Compound; Case; Functional; Remark; Result
near-interface V_Ga-H defect in an Al2O3/GaN(0001) stack; 0.8 Å into the GaN from its (0001) gallium-face interface with Al2O3 (interface 1); r²SCAN; "one site in one model; a metastable level in HSE06; includes a wider rearrangement of the stack; the same calculation in HSE06 missed its lab check"; energy of the +2/+1 transition level relative to the valence-band edge of GaN 2.02 eV
vacant O site near the boundary between HfO₂ and GaN(0001); depth 0.8 Å in a-HfO₂ from interface 1 with the Ga face (0001) of GaN; HSE; "one site in one model; includes a wider rearrangement of the stack; a lower structure may be missing; this method missed its lab check"; energy of the +2/0 transition level relative to the valence-band edge of GaN 2.02 eV
F-decorated V_O near the interface between SiO₂ and the polar GaN surfaces; depth 1.4 Å in a-SiO₂ from interface 2 with the N face (0001̄) of GaN; TASK; "one site in one model; one charge is only metastable; the same calculation in HSE06 missed its lab check"; energy of the +1/0 transition level relative to the valence-band edge of GaN 3.57 eV
H interstitial near where Al₂SiO₅ meets the (0001) face of GaN; a-Al₂SiO₅ on N-face GaN(0001̄), interface 2, 2.3 Å into the a-Al₂SiO₅, 2 O neighbours for q = +1, 1 Al for q = -1; TASK; "one site in one model; a metastable level in HSE06; the H stays a proton, with its electrons on the stack's own atoms; the same calculation in HSE06 missed its lab check"; energy of the 0/-1 transition level relative to the valence-band edge of GaN 0.58 eV
single nitrogen vacancy near the interface of fully strained Al₀.₅Ga₀.₅N on (0001)-oriented GaN; 6.0 Å inside Al₀.₅Ga₀.₅N, measured from interface 1 with the Ga-polar (0001) face of GaN, bonded to 2 Al and 2 Ga; HSE; "one site in one model; one charge is only metastable; this method missed its lab check"; "energy of the +1/0 transition level relative to the valence-band edge of GaN 3.37 eV; trap depth below the GaN conduction band edge, +1/0 transition -0.16 eV; energy of the +1/0 transition level relative to the valence-band edge of Al₀.₅Ga₀.₅N 3.60 eV; trap depth below the Al₀.₅Ga₀.₅N conduction band edge, +1/0 transition 0.55 eV; energy of the 0/-1 transition level relative to the valence-band edge of GaN 3.65 eV; trap depth below the GaN conduction band edge, 0/-1 transition -0.44 eV"
N vacancy close to the Si₃N₄/GaN interface for the two polar orientations of GaN; 2.2 Å inside the a-Si₃N₄ layer, measured from interface 2 with the N-face (0001̄) of GaN, site bonded to 3 Si atoms; r²SCAN; "one site in one model; a metastable level in HSE06; a nearby site is lower; a lower state of another sort isn't counted; its rebonding leaves an atom further out short of a bond; not converged with the cell's size; the same calculation in HSE06 missed its lab check"; energy of the +3/+2 transition level relative to the valence-band edge of GaN 1.07 eV